DFT results

DFT-r2SCAN run on Au at the Mo/TiN coincidence phase boundary, (110) plane of Mo against the N-terminated (111) plane of TiN, most stable site, one solute atom per 0.98 nm², matched at 14:13 surface cells, rotated by 0.8°, TiN strained by 0.2% and -2.7% (remark: an idealized interface, with no sites tried inside the TiN) finished: nearest Mo neighbor distance of the Au solute = 2.74 Å, nearest N neighbor distance of the Au solute = 3.51 Å, Bader charge on the Au solute atom = -1.17 e, Voronoi cell volume of the Au solute = 16.5 Å^3